With r2SCAN, we obtain for NpCr2Si2C (space group P4/mmm) an ε_2^inter(3 eV) of 15 and an ε_2^inter(5 eV) of 11.